tungsten in place of an palladium atom in amorphous Pd₈₀Si₂₀, averaged over sites
functional: r2SCAN
remark: not checked against measurements; a learned potential made the glass; sites were chosen for an easy hop of the host's atom
jump barrier into an adjacent palladium vacancy: 0.51 eV